Calculations on the etch step (*O)3Si(OH) + HF(g) + HF(g) → (*O)2SiF(OH) + *OH + HF(g) (HF breaking the Si-O back bond, with a second HF as the proton's relay) on amorphous SiO$_2$ terminated with free OH groups at 1.4 per nm² (surface Si with pre-reaction bonds to O of 1.62, 1.64, 1.64 and 1.66 Å, of which the 1.66 Å one breaks, lateral cell area 1.45 nm²) with RPBE//r²SCAN+rVV10 (remark: not checked against measurements; one patch of a glass that a learned potential made; one site of one small amorphous model; the surface is metastable, as it has a lower form) yield a co-adsorption energy of both molecules before reaction (negative if bound) of -0.44 eV and a reaction energy (from the separated reactants to the separated products, at the best site found) of -1.68 eV.